First-principles data

Na8Si7O18 [R-3m]; r2SCAN+rVV10; shear modulus μ: 72 GPa; Young's modulus (Y): 184 GPa
NSc₂Zn [Cmcm, orthorhombic], He interstitial (Heᵢ); DFT (r2SCAN); change in total magnetic moment of the cell on adding one He atom: 0.00 Bohr magnetons
Ca3ZnO [Pm-3m]; DFT (r2SCAN); shear modulus μ: 32 GPa; Young's modulus (Y): 79 GPa
InSe₃Y [R3m, rhombohedral]; hybrid DFT (HSE06); calculated energy band gap: 1.5 eV
Mo₃Ta₅ [Im3̄m, cubic]; DFT (r2SCAN); heat of formation: -0.1 eV/atom
AlNO₂Zn₂ [Cmc2₁, orthorhombic], Mo substituting for Al (Mo_Al); r2SCAN, against HSE06's band edges; deepest defect level measured from the nearest band edge: 1.58 eV
Nb21S8 [I4/m]; DFT (r2SCAN); elongation of the equilibrium crystal habit: 1.15; Wulff shape flatness: 1; fractional area of the dominant set of symmetry-equivalent faces on the Wulff polyhedron: 20 %; weighted surface energy γ̄ (Wulff shape): 1.821 J/m2; energy of formation of a 5 nm nanocrystal: -0.434 eV/atom; sphericity of the Wulff shape: 0.96
NaO₆Si₂Ti [C2/c, monoclinic], neutral O vacancy (V_O), O-rich; DFT (r2SCAN); formation energy: 5.9 eV